Simulation summary

## CH3CCH adsorbed on δ-Ni2Si(100) (b < a < c setting) with Ni termination
RPBE//rev-vdW-DF2 results
remark: the same calculation in rev-vdW-DF2 missed its lab check on binding energies
harmonic Gibbs free energy of adsorption at 10 Pa and 200 °C: 0.17 eV
harmonic Gibbs free energy of adsorption at 10 Pa and 300 °C: 0.43 eV
harmonic Gibbs free energy of adsorption at 10 Pa and 400 °C: 0.69 eV